First-principles data

monoclinic ZrO2 (P21/c), Cl on O's site next to Ta on Zr's site, charge -1, spin 1/2, on the O site with 3 Zr at a mean 2.09 Å, about C1 symmetry, nucleus: Zr with 6 O at 2.03 to 2.26 Å and 1 Cl at 2.60 Å, 3.64 Å from the atom with the most spin by PBEsol on HSE06 geometries (remark: not checked against measurements; this charge is never the stable one; the sign means little, as η is near 1) -> quadrupole coupling eQVzz/h of ⁹¹Zr 36.1 MHz
the transition state of the gas-phase oxidative addition Mo(CH2CHCHCH2)2 + CH3CH2I → Mo(CH2CHCHCH2)2(C2H5)I, triplet path by ωB97X-D3(BJ) -> C-I distance (breaking bond) 2.32 Å, C-I Mayer bond order (breaking bond) 0.74, Mo-C distance (forming bond) 2.80 Å, Mo-C Mayer bond order (forming bond) 0.25, Mo-I distance (forming bond) 2.78 Å, Mo-I Mayer bond order (forming bond) 0.61
supported Sb_5 cluster on bare MgO(100), unreacted with the surface by GGA-PBEsol (remark: the same calculation in r2SCAN+rVV10 missed its lab check; the flat form isn't level) -> energy of the heaped or upright form less the flat-lying form -0.53 eV
perovskite BaTiO3 with 6 Ba replaced by Sr and 6 Ti by Zr in a supercell of 8 formula units, one quasi-random cell, stress-free, space group Cc, pseudocubic axes a ≤ b ≤ c by PBEsol on r2SCAN+rVV10 geometries (remark: not checked against measurements) -> mean Born effective charge of O along a -2.91 e, mean Born effective charge of O along b -2.91 e, mean Born effective charge of O along c -2.81 e